1. HfC in Fm-3m, H trapped at a vacancy of Hf: RPBE on rescaled r2SCAN geometries (remark: not checked against measurements; the lone vacancy reconstructs, with host C displaced off the lattice sites) log10 of the vacancy concentration per host atom required to trap 50% of the H at 100 °C -27.2, log10 of the vacancy concentration per host atom required to trap 50% of the H at 400 °C -15.0, log10 of the vacancy concentration per host atom required to trap 50% of the H at 800 °C -9.4
2. trigonal Ta₂N in P-31m, H at a vacancy trap on the N sublattice, lowest-energy N site: r2SCAN (remark: not checked against measurements) log10 of the vacancy concentration per host atom required to trap 50% of the H at 100 °C -9.8, log10 of the vacancy concentration per host atom required to trap 50% of the H at 400 °C -5.6, log10 of the vacancy concentration per host atom required to trap 50% of the H at 800 °C -3.7
3. cubic RuTi in Pm-3m, H at a vacancy trap on the Ti sublattice: r2SCAN+rVV10 on rescaled r2SCAN geometries (remark: not checked against measurements; it has a very soft mode at the vacancy, so its vibrations are rough) log10 of the vacancy concentration per host atom required to trap 50% of the H at 100 °C -14.5, log10 of the vacancy concentration per host atom required to trap 50% of the H at 400 °C -8.3, log10 of the vacancy concentration per host atom required to trap 50% of the H at 800 °C -5.5
4. cubic NiAl in Pm-3m, H at a vacancy trap on the Ni sublattice: r2SCAN+rVV10 on rescaled r2SCAN geometries (remark: not checked against measurements) log10 of the vacancy concentration per host atom required to trap 50% of the H at 100 °C -5.8, log10 of the vacancy concentration per host atom required to trap 50% of the H at 400 °C -3.4, log10 of the vacancy concentration per host atom required to trap 50% of the H at 800 °C -2.4
5. TaB2 in P6/mmm, H trapped at a vacancy of Ta: r2SCAN+rVV10 on rescaled r2SCAN geometries (remark: not checked against measurements; the real crystal is probably full of vacancies, unlike this ideal one) log10 of the vacancy concentration per host atom required to trap 50% of the H at 100 °C -16.4, log10 of the vacancy concentration per host atom required to trap 50% of the H at 400 °C -9.6, log10 of the vacancy concentration per host atom required to trap 50% of the H at 800 °C -6.5
6. cubic WN in Pm-3m, H at a vacancy trap on the N sublattice: PBEsol on rescaled r2SCAN geometries (remark: not checked against measurements) log10 of the vacancy concentration per host atom required to trap 50% of the H at 100 °C -13.1, log10 of the vacancy concentration per host atom required to trap 50% of the H at 400 °C -7.5, log10 of the vacancy concentration per host atom required to trap 50% of the H at 800 °C -5.0
7. cubic Cu in Fm-3m, vacancy-trapped hydrogen: r2SCAN (remark: not checked against measurements) log10 of the vacancy concentration per host atom required to trap 50% of the H at 100 °C -4.7, log10 of the vacancy concentration per host atom required to trap 50% of the H at 400 °C -2.9, log10 of the vacancy concentration per host atom required to trap 50% of the H at 800 °C -2.1
8. tetragonal IrO₂ in P4₂/mnm, H at a vacancy trap on the O sublattice: PBEsol on rescaled r2SCAN geometries (remark: not checked against measurements) log10 of the vacancy concentration per host atom required to trap 50% of the H at 100 °C -12.7, log10 of the vacancy concentration per host atom required to trap 50% of the H at 400 °C -7.1, log10 of the vacancy concentration per host atom required to trap 50% of the H at 800 °C -4.6
9. cubic Al₃Sc in Pm-3m, H at a vacancy trap on the Al sublattice: r2SCAN+rVV10 on rescaled r2SCAN geometries (remark: not checked against measurements) log10 of the vacancy concentration per host atom required to trap 50% of the H at 100 °C -9.4, log10 of the vacancy concentration per host atom required to trap 50% of the H at 400 °C -5.4, log10 of the vacancy concentration per host atom required to trap 50% of the H at 800 °C -3.5
10. cubic PtAl₂ in Fm-3m, H at a vacancy trap on the Pt sublattice: PBEsol on rescaled r2SCAN geometries (remark: not checked against measurements) log10 of the vacancy concentration per host atom required to trap 50% of the H at 100 °C -6.9, log10 of the vacancy concentration per host atom required to trap 50% of the H at 400 °C -4.1, log10 of the vacancy concentration per host atom required to trap 50% of the H at 800 °C -2.7
11. orthorhombic MoN in Pnma, H at a vacancy trap on the Mo sublattice: PBEsol on rescaled r2SCAN geometries (remark: not checked against measurements) log10 of the vacancy concentration per host atom required to trap 50% of the H at 100 °C -20.1, log10 of the vacancy concentration per host atom required to trap 50% of the H at 400 °C -11.4, log10 of the vacancy concentration per host atom required to trap 50% of the H at 800 °C -7.3
12. cubic IrAl in Pm-3m, H at a vacancy trap on the Ir sublattice: RPBE on rescaled r2SCAN geometries (remark: not checked against measurements; the real crystal is probably full of vacancies, unlike this ideal one) log10 of the vacancy concentration per host atom required to trap 50% of the H at 100 °C -11.4, log10 of the vacancy concentration per host atom required to trap 50% of the H at 400 °C -6.5, log10 of the vacancy concentration per host atom required to trap 50% of the H at 800 °C -4.3
13. TiSi in Pnma, H trapped at a vacancy of Ti: r2SCAN+rVV10 on rescaled r2SCAN geometries (remark: not checked against measurements) log10 of the vacancy concentration per host atom required to trap 50% of the H at 100 °C -4.2, log10 of the vacancy concentration per host atom required to trap 50% of the H at 400 °C -2.5, log10 of the vacancy concentration per host atom required to trap 50% of the H at 800 °C -1.7
14. TaN in P-62m, H trapped at a vacancy of Ta, the lowest of the inequivalent Ta sites: r2SCAN+rVV10 on rescaled r2SCAN geometries (remark: not checked against measurements) log10 of the vacancy concentration per host atom required to trap 50% of the H at 100 °C -18.5, log10 of the vacancy concentration per host atom required to trap 50% of the H at 400 °C -10.6, log10 of the vacancy concentration per host atom required to trap 50% of the H at 800 °C -6.9
15. tetragonal NbAl₃ in I4/mmm, H at a vacancy trap on the Al sublattice, lowest-energy Al site: PBEsol on rescaled r2SCAN geometries (remark: not checked against measurements; it has a very soft mode at the vacancy, so its vibrations are rough) log10 of the vacancy concentration per host atom required to trap 50% of the H at 100 °C -13.1, log10 of the vacancy concentration per host atom required to trap 50% of the H at 400 °C -7.8, log10 of the vacancy concentration per host atom required to trap 50% of the H at 800 °C -5.4
16. cubic AuAl₂ in Fm-3m, H at a vacancy trap on the Au sublattice: RPBE on rescaled r2SCAN geometries (remark: not checked against measurements) log10 of the vacancy concentration per host atom required to trap 50% of the H at 100 °C -12.6, log10 of the vacancy concentration per host atom required to trap 50% of the H at 400 °C -7.1, log10 of the vacancy concentration per host atom required to trap 50% of the H at 800 °C -4.6
17. hexagonal Hf in P6₃/mmc, vacancy-trapped hydrogen: PBEsol on rescaled r2SCAN geometries (remark: not checked against measurements) log10 of the vacancy concentration per host atom required to trap 50% of the H at 100 °C -6.0, log10 of the vacancy concentration per host atom required to trap 50% of the H at 400 °C -3.4, log10 of the vacancy concentration per host atom required to trap 50% of the H at 800 °C -2.3
18. hexagonal MoC in P-6m2, H at a vacancy trap on the Mo sublattice: r2SCAN (remark: not checked against measurements) log10 of the vacancy concentration per host atom required to trap 50% of the H at 100 °C -13.8, log10 of the vacancy concentration per host atom required to trap 50% of the H at 400 °C -8.1, log10 of the vacancy concentration per host atom required to trap 50% of the H at 800 °C -5.5
19. cubic ZrC in Fm-3m, H at a vacancy trap on the C sublattice: r2SCAN (remark: not checked against measurements) log10 of the vacancy concentration per host atom required to trap 50% of the H at 100 °C -24.5, log10 of the vacancy concentration per host atom required to trap 50% of the H at 400 °C -13.5, log10 of the vacancy concentration per host atom required to trap 50% of the H at 800 °C -8.5
20. cubic RuAl in Pm-3m, H at a vacancy trap on the Al sublattice: r2SCAN (remark: not checked against measurements; the lone vacancy reconstructs, with one Ru atom moved from its own site to a site of Al) log10 of the vacancy concentration per host atom required to trap 50% of the H at 100 °C -8.2, log10 of the vacancy concentration per host atom required to trap 50% of the H at 400 °C -4.6, log10 of the vacancy concentration per host atom required to trap 50% of the H at 800 °C -2.9